First-principles data

[r2SCAN] PtSbP (P21/c): states at the Fermi level per eV per atom of its element (Pt 5d) = 0.053, states at the Fermi level per eV per atom of its element (Sb 5s) = 0.018, states at the Fermi level per eV per atom of its element (Sb 5p) = 0.068, states at the Fermi level per eV per atom of its element (P 3p) = 0.070
[r2SCAN] Zr₃Te (P4₂/n): states at the Fermi level per eV per atom of its element (Zr 4d) = 0.86, states at the Fermi level per eV per atom of its element (Te 5s) = 0.011, states at the Fermi level per eV per atom of its element (Te 5p) = 0.052
[r2SCAN] ZnMo₂Hf₃ (Cmmm): states at the Fermi level per eV per atom of its element (Hf 5d) = 0.67, states at the Fermi level per eV per atom of its element (Mo 4d) = 1.02, states at the Fermi level per eV per atom of its element (Zn 3d) = 0.021
[r2SCAN] Hf4O (R-3): states at the Fermi level per eV per atom of its element (Hf 5d) = 0.26, states at the Fermi level per eV per atom of its element (O 2p) = 0.015
[r2SCAN] TcTa (Pm3̄m): states at the Fermi level per eV per atom of its element (Ta 5d) = 0.15, states at the Fermi level per eV per atom of its element (Tc 4d) = 0.16
[r2SCAN] PtPd (I4₁/amd): states at the Fermi level per eV per atom of its element (Pd 4d) = 1.00, states at the Fermi level per eV per atom of its element (Pt 5d) = 1.16
[r2SCAN] SnPd₉Mg₂ (I4mm): states at the Fermi level per eV per atom of its element (Pd 4d) = 0.85, states at the Fermi level per eV per atom of its element (Sn 5s) = 0.14, states at the Fermi level per eV per atom of its element (Sn 5p) = 0.20
[r2SCAN] Al₂CuZr (P4/mmm): states at the Fermi level per eV per atom of its element (Zr 4d) = 0.81, states at the Fermi level per eV per atom of its element (Cu 3d) = 0.13, states at the Fermi level per eV per atom of its element (Al 3p) = 0.18
[r2SCAN] SnCo₂Sc₆ (Immm): states at the Fermi level per eV per atom of its element (Sc 3d) = 0.56, states at the Fermi level per eV per atom of its element (Co 3d) = 0.31, states at the Fermi level per eV per atom of its element (Sn 5s) = 0.007, states at the Fermi level per eV per atom of its element (Sn 5p) = 0.058
[r²SCAN+rVV10] BiCa₄AsN (Cmcm): states at the Fermi level per eV per atom of its element (Ca 3d) = 0.15, states at the Fermi level per eV per atom of its element (Bi 6s) = 0.005, states at the Fermi level per eV per atom of its element (Bi 6p) = 0.96, states at the Fermi level per eV per atom of its element (As 4s) = 0.004, states at the Fermi level per eV per atom of its element (As 4p) = 0.79, states at the Fermi level per eV per atom of its element (N 2p) = 0.57
[r2SCAN] Sn₂Al₄La₃ (P6̄2m): states at the Fermi level per eV per atom of its element (La 5d) = 0.44, states at the Fermi level per eV per atom of its element (La 4f) = 0.048, states at the Fermi level per eV per atom of its element (Al 3p) = 0.11, states at the Fermi level per eV per atom of its element (Sn 5s) = 0.009, states at the Fermi level per eV per atom of its element (Sn 5p) = 0.062
[r²SCAN+rVV10] NpPa₂Na₃Se₆ (C2/m): states at the Fermi level per eV per atom of its element (Pa 6d) = 0.27, states at the Fermi level per eV per atom of its element (Pa 5f) = 1.08, states at the Fermi level per eV per atom of its element (Np 6d) = 0.62, states at the Fermi level per eV per atom of its element (Np 5f) = 0.17, states at the Fermi level per eV per atom of its element (Se 4p) = 0.034
[r2SCAN] AgFeBaP (P4/nmm): states at the Fermi level per eV per atom of its element (Ba 5d) = 0.45, states at the Fermi level per eV per atom of its element (Fe 3d) = 0.46, states at the Fermi level per eV per atom of its element (Ag 4d) = 0.018, states at the Fermi level per eV per atom of its element (P 3p) = 0.078
[r2SCAN] Ba3Mg2Ag4 (C2/m): states at the Fermi level per eV per atom of its element (Ba 5d) = 1.08, states at the Fermi level per eV per atom of its element (Ag 4d) = 0.031
[r2SCAN] ordered La₃Mg₀.₅Zn₁.₅ (P2₁/m): states at the Fermi level per eV per atom of its element (La 5d) = 1.16, states at the Fermi level per eV per atom of its element (La 4f) = 0.12, states at the Fermi level per eV per atom of its element (Zn 3d) = 0.016
[r2SCAN] Y3CoGe2 (Pnma): states at the Fermi level per eV per atom of its element (Y 4d) = 0.44, states at the Fermi level per eV per atom of its element (Co 3d) = 0.77, states at the Fermi level per eV per atom of its element (Ge 4s) = 0.007, states at the Fermi level per eV per atom of its element (Ge 4p) = 0.19